Calculations on an Ag interstitial defect in 4H-SiC (No. 186) (4H polytype, charge 0, spin 1/2, about Cs symmetry, nucleus: Si with 4 C at 1.85 to 1.91 Å and 1 Si at 2.44 Å, 2.44 Å from the atom with the most spin) with r2SCAN on HSE06 geometries (remark: this charge is never the stable one) yield a Voronoi atomic spin population ρ of 0.043 electrons.

With PBEsol on HSE06 geometries, we obtain for interstitial Cl in diamond cubic Si (Fd-3m) (charge 0, spin 1/2, about C2 symmetry, nucleus: Si with 4 Si at 2.34 to 2.36 Å, 5.43 Å from the atom with the most spin, mean of 2 alike) (remark: the cell is far too small for this state; sensitive to the k-mesh) a Voronoi atomic spin population ρ of 0.009 electrons.